According to PBEsol, NaCu3S2 (space group #12) has a minimum optical phonon frequency ω_min at the Γ point (imaginary modes negative) of 37.82 cm⁻¹.
According to SevenNet-0 (machine-learned potential), NiPd3 (space group #221) (remark: without LO-TO splitting) has a maximum zone-center phonon frequency (no LO-TO splitting) of 197 cm⁻¹.
At the PBE0 level, MnNiF4 (space group #65) shows a net magnetic moment μ of 0.50 μB/atom.
According to AM05, Au3Cd (space group #221) (remark: doubtful) has an average band velocity magnitude at E_F of 11.03 10⁵ m/s.